With DFT (PBEsol), we obtain for LiZnPTe3Se in P1 (remark: doubtful: the cell and its end members may not have kept one structure) an energy of mixing from LiZnPTe4 and LiZnPSe4 in the I-4 structure of -1.767 meV/atom.